Simulation summary

## LiPr2Ni2 (Immm)
r²SCAN results
cell volume per atom: 21.0 Å³ per atom

## Be2 Ni5 Ta1 (P4/mmm, No. 123), (112) slab
PET-MAD results
E_ads(N2, molecular) (MLIP energies and geometries): -0.43 eV